First-principles data

When Rb2PbZnF6 in Fm-3m is calculated with r2SCAN, the n(Zn 3d) per atom summed over filled states is 10, the centre of gravity of the occupied Zn 3d states with respect to the top of the valence band is -3.88 eV, the n(F 2p) per atom summed over filled states is 5.7 and the centre of gravity of the occupied F 2p states with respect to the top of the valence band is -3.33 eV.
When SrBi7Ti6O24 in No. 1 is calculated with r2SCAN, the n(Bi 6s) per atom summed over filled states is 1.7, the centre of gravity of the occupied Bi 6s states with respect to the top of the valence band is -8.27 eV, the n(Bi 6p) per atom summed over filled states is 1.3, the centre of gravity of the occupied Bi 6p states with respect to the top of the valence band is -3.82 eV, the n(Ti 3d) per atom summed over filled states is 2.0 and the centre of gravity of the occupied Ti 3d states with respect to the top of the valence band is -3.29 eV.
When Sc2RuAg2 in No. 139 is calculated with r2SCAN, the n(Sc 3d) per atom summed over filled states is 1.8, the centre of gravity of the occupied Sc 3d states with respect to the Fermi energy is -2.02 eV, the n(Ru 4d) per atom summed over filled states is 7.5, the centre of gravity of the occupied Ru 4d states with respect to the Fermi energy is -2.13 eV, the n(Ag 4d) per atom summed over filled states is 9.8 and the centre of gravity of the occupied Ag 4d states with respect to the Fermi energy is -5.23 eV.
We ran r2SCAN on TiIrGa2 in No. 63 and found that its n(Ga 4p) per atom summed over filled states is 2.3 and its centre of gravity of the occupied Ga 4p states with respect to the Fermi energy is -3.75 eV.
When Ir2PtB2 in No. 139 is calculated with r2SCAN, the n(Ir 5d) per atom summed over filled states is 7.7, the centre of gravity of the occupied Ir 5d states with respect to the Fermi energy is -4.02 eV, the n(Pt 5d) per atom summed over filled states is 9.0, the centre of gravity of the occupied Pt 5d states with respect to the Fermi energy is -3.35 eV, the n(B 2p) per atom summed over filled states is 2.4 and the centre of gravity of the occupied B 2p states with respect to the Fermi energy is -6.34 eV.
When Fe2Pd8As in C2/m is calculated with r2SCAN, the n(Fe 3d) per atom summed over filled states is 6.3, the centre of gravity of the occupied Fe 3d states with respect to the Fermi energy is -4.06 eV, the n(Pd 4d) per atom summed over filled states is 9.3, the centre of gravity of the occupied Pd 4d states with respect to the Fermi energy is -3.01 eV, the n(As 4s) per atom summed over filled states is 1.7 and the centre of gravity of the occupied As 4s states with respect to the Fermi energy is -11.76 eV.
When Re3Te8Cl3 in No. 18 is calculated with r²SCAN+rVV10, the n(Cl 3p) per atom summed over filled states is 5.5 and the centre of gravity of the occupied Cl 3p states with respect to the top of the valence band is -2.88 eV.
When FeOF in No. 62 is calculated with r²SCAN+U, the n(Fe 3d) per atom summed over filled states is 5.6, the centre of gravity of the occupied Fe 3d states with respect to the top of the valence band is -5.29 eV, the n(O 2p) per atom summed over filled states is 5.2, the centre of gravity of the occupied O 2p states with respect to the top of the valence band is -2.25 eV, the n(F 2p) per atom summed over filled states is 5.7 and the centre of gravity of the occupied F 2p states with respect to the top of the valence band is -3.78 eV.
We ran r2SCAN on Au4In2Ge in No. 2 and found that its n(Au 5d) per atom summed over filled states is 9.6, its centre of gravity of the occupied Au 5d states with respect to the Fermi energy is -4.77 eV, its n(In 5s) per atom summed over filled states is 1.4, its centre of gravity of the occupied In 5s states with respect to the Fermi energy is -5.26 eV, its n(In 5p) per atom summed over filled states is 2.0 and its centre of gravity of the occupied In 5p states with respect to the Fermi energy is -3.79 eV.
We ran r2SCAN on La4Co4Ga in No. 12 and found that its n(Ga 4s) per atom summed over filled states is 1.2, its centre of gravity of the occupied Ga 4s states with respect to the Fermi energy is -6.71 eV, its n(Ga 4p) per atom summed over filled states is 2.3 and its centre of gravity of the occupied Ga 4p states with respect to the Fermi energy is -2.31 eV.
When C5H8Cl8N6O4P6 in P-1 is calculated with r²SCAN+rVV10, the n(C 2p) per atom summed over filled states is 2.7, the centre of gravity of the occupied C 2p states with respect to the top of the valence band is -4.99 eV, the n(H 1s) per atom summed over filled states is 0.7, the centre of gravity of the occupied H 1s states with respect to the top of the valence band is -4.80 eV, the n(P 3p) per atom summed over filled states is 1.4 and the centre of gravity of the occupied P 3p states with respect to the top of the valence band is -5.83 eV.
When Cs7TaO6 in No. 72 is calculated with r²SCAN+rVV10, the n(Cs 5p) per atom summed over filled states is 5.9, the centre of gravity of the occupied Cs 5p states with respect to the top of the valence band is -8.67 eV, the n(Ta 5d) per atom summed over filled states is 2.6, the centre of gravity of the occupied Ta 5d states with respect to the top of the valence band is -4.31 eV, the n(O 2p) per atom summed over filled states is 5.2 and the centre of gravity of the occupied O 2p states with respect to the top of the valence band is -2.33 eV.
When Sm3Ru2Ge2 in No. 57 is calculated with r2SCAN, the n(Sm 5d) per atom summed over filled states is 2.1, the centre of gravity of the occupied Sm 5d states with respect to the Fermi energy is -2.18 eV, the n(Ru 4d) per atom summed over filled states is 7.5, the centre of gravity of the occupied Ru 4d states with respect to the Fermi energy is -1.97 eV, the n(Ge 4s) per atom summed over filled states is 1.3 and the centre of gravity of the occupied Ge 4s states with respect to the Fermi energy is -8.78 eV.
We ran r2SCAN on Ba4PdGa4 in No. 137 and found that its n(Ga 4p) per atom summed over filled states is 2.7 and its centre of gravity of the occupied Ga 4p states with respect to the top of the valence band is -1.71 eV.
When glaserite-type K3TmV2O8 is calculated with r2SCAN, the n(K 3p) per atom summed over filled states is 6.0, the centre of gravity of the occupied K 3p states with respect to the top of the valence band is -11.37 eV, the n(Tm 5d) per atom summed over filled states is 1.2, the centre of gravity of the occupied Tm 5d states with respect to the top of the valence band is -2.58 eV, the n(V 3d) per atom summed over filled states is 3.0 and the centre of gravity of the occupied V 3d states with respect to the top of the valence band is -2.78 eV.
When Y2MgPd3Ge4 in No. 115 is calculated with r2SCAN, the n(Y 4d) per atom summed over filled states is 2.0, the centre of gravity of the occupied Y 4d states with respect to the Fermi energy is -2.36 eV, the n(Pd 4d) per atom summed over filled states is 9.3, the centre of gravity of the occupied Pd 4d states with respect to the Fermi energy is -3.67 eV, the n(Ge 4s) per atom summed over filled states is 1.4 and the centre of gravity of the occupied Ge 4s states with respect to the Fermi energy is -8.80 eV.
We ran r2SCAN on Sr2Cu4AuSb3 in No. 115 and found that its n(Sb 5p) per atom summed over filled states is 4.3 and its centre of gravity of the occupied Sb 5p states with respect to the Fermi energy is -3.17 eV.
We ran r2SCAN on Ca6PtAg3 in P21/m and found that its n(Pt 5d) per atom summed over filled states is 9.5, its centre of gravity of the occupied Pt 5d states with respect to the Fermi energy is -2.99 eV, its n(Ag 4d) per atom summed over filled states is 9.9 and its centre of gravity of the occupied Ag 4d states with respect to the Fermi energy is -5.17 eV.
When LaNi2GeN in No. 63 is calculated with r2SCAN, the n(Ge 4s) per atom summed over filled states is 1.4, the centre of gravity of the occupied Ge 4s states with respect to the Fermi energy is -9.28 eV, the n(Ge 4p) per atom summed over filled states is 3.0, the centre of gravity of the occupied Ge 4p states with respect to the Fermi energy is -3.47 eV, the n(N 2p) per atom summed over filled states is 4.0 and the centre of gravity of the occupied N 2p states with respect to the Fermi energy is -3.32 eV.
We ran r2SCAN on BaSrInGa in No. 38 and found that its n(Ba 5p) per atom summed over filled states is 6.0, its centre of gravity of the occupied Ba 5p states with respect to the Fermi energy is -13.96 eV, its n(In 5s) per atom summed over filled states is 1.4, its centre of gravity of the occupied In 5s states with respect to the Fermi energy is -5.13 eV, its n(In 5p) per atom summed over filled states is 2.7 and its centre of gravity of the occupied In 5p states with respect to the Fermi energy is -1.40 eV.
When Sc2Fe5AlB2 in No. 127 is calculated with r2SCAN, the n(B 2p) per atom summed over filled states is 2.8 and the centre of gravity of the occupied B 2p states with respect to the Fermi energy is -3.92 eV.
We ran r2SCAN on Y3ScC2S2 in P3m1 and found that its n(Y 4d) per atom summed over filled states is 1.9, its n(Sc 3d) per atom summed over filled states is 1.6, its n(C 2p) per atom summed over filled states is 3.5, its centre of gravity of the occupied C 2p states with respect to the top of the valence band is -1.11 eV, its n(S 3p) per atom summed over filled states is 4.8 and its centre of gravity of the occupied S 3p states with respect to the top of the valence band is -3.46 eV.
When lawsonite (CaAl2Si2O7(OH)2·H2O) in No. 62 is calculated with r2SCAN, the n(O 2p) per atom summed over filled states is 5.2 and the centre of gravity of the occupied O 2p states with respect to the top of the valence band is -2.81 eV.
When TaV2AuN in No. 123 is calculated with r2SCAN, the n(N 2p) per atom summed over filled states is 4.2 and the centre of gravity of the occupied N 2p states with respect to the Fermi energy is -6.30 eV.